Calculated properties

With r2SCAN+U, we obtain for Na3MnCr3O8 (R-3m) a mean spins with what they induce (Mn) of 3 μB and a mean spins with what they induce (Cr) of 3 μB.

Calculations on La2FeSnO6 (R-3) with r2SCAN+U yield a mean spins with what they induce (Fe) of 4 μB.